Formula	Space group	System	Theory	Remark	Result
α-SnO	-	Coᵢ center	r2SCAN+rVV10	-	shortest Co–O separation, defect charge +1 2.00 angstrom
α-Al₂O₃	-	Coᵢ center	HSE06	this charge state isn't settled	shortest Co–O separation, defect charge +3 1.87 angstrom; shortest Co–O separation, defect charge +2 1.97 angstrom; shortest Co–O separation, defect charge +1 2.04 angstrom; shortest Co–O separation, defect charge -1 1.81 angstrom; shortest Co–O separation, defect charge -2 2.02 angstrom; shortest Co–O separation, defect charge -3 1.93 angstrom
monoclinic ZrO₂	-	Co_Zr center	r2SCAN	-	shortest Co–O separation, defect charge +3 1.68 angstrom; off-center displacement of Co (charge state +3) 0.63 angstrom; shortest Co–O separation, defect charge +2 1.80 angstrom; off-center displacement of Co (charge state +2) 0.44 angstrom; shortest Co–O separation, defect charge -3 1.99 angstrom; off-center displacement of Co (charge state -3) 0.39 angstrom
MgAl₂O₄ spinel	-	Co_Mg center	r2SCAN	-	shortest Co–O separation, defect charge +1 1.87 angstrom; off-center displacement of Co (charge state +1) 0.00 angstrom; shortest Co–O separation, defect charge 0 1.95 angstrom; off-center displacement of Co (charge state 0) 0.00 angstrom; shortest Co–O separation, defect charge -1 1.90 angstrom; off-center displacement of Co (charge state -1) 0.18 angstrom
cubic In₂O₃	-	Coᵢ center	DD-RSH-CAM	this charge state isn't settled	shortest Co–O separation, defect charge +3 1.89 angstrom; shortest Co–O separation, defect charge +2 2.12 angstrom
wurtzite ZnO	P63mc	Co on Zn's site	r2SCAN	-	shortest Co–O separation, defect charge +1 1.88 angstrom; off-center displacement of Co (charge state +1) 0.02 angstrom; shortest Co–O separation, defect charge 0 1.97 angstrom; off-center displacement of Co (charge state 0) 0.00 angstrom